Calculated properties

PET-OMAD-S (machine-learned potential) gives the (010) surface plane of Al3Ga2Ag (space group C2/m) (4.3 Å film) an E_surf of 0.93 J/m².

MACE-MPA-0 (machine-learned potential) predicts that the (110) surface plane of elemental gallium (space group Cmcm) (15.7 Å film) has an E_surf of 0.45 J/m². As measured, Ga (Cmce) has a mean surface energy of 0.77 J/m² (293 K).

r²SCAN+D3(BJ)-ATM predicts that the (001) surface plane of ZrHg3Se2Br6 (space group P21/c) (20.3 Å film) (remark: doubtful: it includes the strain energy of another functional's geometry) has an E_surf of 0.31 J/m².

r²SCAN predicts that the (100) surface plane of BiSn3In (space group P21/m) (7.7 Å film) (remark: doubtful: it includes the strain energy of another functional's geometry) has an E_surf of 0.29 J/m².

HSE gives the (100) surface plane of Na2FrAsS4 (space group I-42m) (14.4 Å film) an E_surf of 0.23 J/m².

LDA gives the (010) surface plane of lapieite (NiCuSbS3) (3.7 Å film) (remark: doubtful: it includes the strain energy of another functional's geometry) an E_surf of 0.79 J/m².

HSE12 gives the (11-20) surface plane of ordered Rb0.5K0.5ZnP (space group P-3m1) (10.1 Å film) (remark: doubtful: it includes the strain energy of another functional's geometry) an E_surf of 0.50 J/m².

LDA predicts that the (110) surface of K2PdF4 (space group C2/m) (5.0 Å film) has an E_surf of 0.46 J/m².

rev-vdW-DF2 gives the (010) surface plane of OsMgO4 (space group Cmmm) (6.5 Å film) (remark: doubtful: it includes the strain energy of another functional's geometry) an E_surf of 0.81 J/m².

SevenNet-0 (machine-learned potential) gives the (100) surface plane of HfNi2Ge2 (space group I4/mmm) (5.7 Å film) an E_surf of 1.50 J/m².

OFR2 predicts that the (110) surface of HfPdCu (space group P4/mmm) (9.5 Å film) (remark: doubtful: it includes the strain energy of another functional's geometry) has an E_surf of 1.72 J/m².

GGA-PBEsol predicts that the (110) surface plane of Cu4Ag (space group I4/mmm) (7.5 Å film) has an E_surf of 1.54 J/m².